| Crystal | Case | Method | Remark | Result |
|---|---|---|---|---|
| Ga replacing Hf near the interface of an amorphous HfO2 layer on amorphous InGaZnO4 | layer: amorphous HfO2, distance from interface 2: 5.9 Å, bonded atoms: 7 O | HSE06 hybrid DFT | one site in one model | net spin moment (charge state -1) 0.00 μB; length of the Ga atom's shortest bond, to O (charge state -1) 1.868 Å; intrinsic atomic orbital (IAO) charge of the Ga atom (charge state -1) 1.06 e |
| O vacancy with added Cl near the interface of SiO2 on the polar faces of GaN | SiO2/GaN interface #1 (Ga-polar, (0001)), 0.7 Å on the amorphous SiO2 side | HSE06 hybrid DFT | one site in one model | net spin moment (charge state +1) 0.00 μB; length of the Cl atom's shortest bond, to Si (charge state +1) 2.200 Å; intrinsic atomic orbital (IAO) charge of the Cl atom (charge state +1) -0.14 e |
| a Ga dangling bond (backed by three N) with added O near the interface of Si3N4 on the polar faces of GaN | 0.6 Å into the GaN from interface 1, the Ga face, (0001), of GaN against Si3N4 | HSE06 hybrid DFT | one site in one model; the passivant also bonds to other atoms; the defect moves or rebonds away from this site | net spin moment (charge state -1) 0.00 μB; length of the O atom's shortest bond, to Si (charge state -1) 1.602 Å; intrinsic atomic orbital (IAO) charge of the O atom (charge state -1) -0.89 e |
| tin on the gallium site with added hydrogen near the interface of a-Al2O3 on a-InGaZnO4 | at a depth of 2.5 Å in amorphous InGaZnO4 from interface 2 | HSE06 hybrid DFT | one site in one model | net spin moment (charge state +2) 0.00 μB |
| N vacancy close to the GaN(0001)/Al2SiO5 interface | 0.8 Å inside GaN from its N-polar (000-1) interface with Al2SiO5 (interface 2), bonded to 3 Ga and 1 Si | HSE06 hybrid DFT | one site in one model | net spin moment (charge state +1) 0.00 μB; shortest distance across the vacancy, Ga-Ga (charge state +1) 2.91 Å |
| an N dangling bond (backed by three Ga) with S in place of the N near the interface of SiO2 on the polar faces of Al0.25Ga0.75N | 1.1 Å into the Al0.25Ga0.75N from interface 2, the N face, (000-1), of Al0.25Ga0.75N against SiO2 | HSE06 hybrid DFT | one site in one model | net spin moment (charge state +1) 1 μB; length of the S atom's shortest bond, to Ga (charge state +1) 2.223 Å; intrinsic atomic orbital (IAO) charge of the S atom (charge state +1) -0.14 e; largest Hirshfeld spin of one atom, on O (charge state +1) 0.75 μB |
| substitutional P on an In site near the Al2O3/InP(001) interface with In-terminated InP | 0.9 Å into the InP from interface 1, the upper cation-terminated (001) face of InP against Al2O3, site bonded to 2 O + 2 P | HSE06 hybrid DFT | one site in one model; a charge may be bound only by the small cell | net spin moment (charge state +1) 1 μB; length of the P atom's shortest bond, to O (charge state +1) 1.511 Å; intrinsic atomic orbital (IAO) charge of the P atom (charge state +1) 1.47 e; largest Hirshfeld spin of one atom, on In (charge state +1) 0.38 μB |
| one S atom on free-standing monolayer h-BN with a four-atom hole (one N and its three neighbours) | at its deepest site | rev-vdW-DF2 on r²SCAN+rVV10 geometries | bonds of the sheet break open | net spin moment 4 μB |
| N dangling bond (backed by two Si) with Se in place of the N near the interface of Si3N4 on the polar faces of Al0.25Ga0.75N | 3.3 Å deep in a-Si3N4 beyond interface no. 1 (metal-polar Al0.25Ga0.75N(0001)) | HSE06 hybrid DFT | one site in one model | net spin moment (charge state 0) 0.00 μB; length of the Se atom's shortest bond, to Si (charge state 0) 2.212 Å; intrinsic atomic orbital (IAO) charge of the Se atom (charge state 0) -0.33 e |
| Ga dangling bond (backed by three As) with Ge in place of the Ga near the interface of Al2O3 on In0.5Ga0.5As(110) | in In0.5Ga0.5As, 0.8 Å from interface 2 (lower (110) face of In0.5Ga0.5As, against Al2O3) | HSE06 hybrid DFT | one site in one model | net spin moment (charge state 0) 0.00 μB; length of the Ge atom's shortest bond, to As (charge state 0) 2.536 Å; intrinsic atomic orbital (IAO) charge of the Ge atom (charge state 0) 0.04 e |
| V_O near the a-La2O3/a-HfO2 interface | layer: amorphous La2O3, distance from interface 1: 3.5 Å, bonded atoms: 4 La | HSE06 hybrid DFT | one site in one model | net spin moment (charge state 0) 0.00 μB; shortest distance across the vacancy, La-La (charge state 0) 3.70 Å; largest Hirshfeld spin of one atom, on La (charge state 0) 0.20 μB |
| N on O's site near the interface of amorphous HfO2 on amorphous In3GaZn2O8 | 2.6 Å into the amorphous In3GaZn2O8 from interface 1, at a site bonded to 3 In + 1 Zn | HSE06 hybrid DFT | one site in one model | net spin moment (charge state +2) 1 μB; length of the N atom's shortest bond, to O (charge state +2) 1.329 Å; intrinsic atomic orbital (IAO) charge of the N atom (charge state +2) -0.45 e; largest Hirshfeld spin of one atom, on N (charge state +2) 0.57 μB |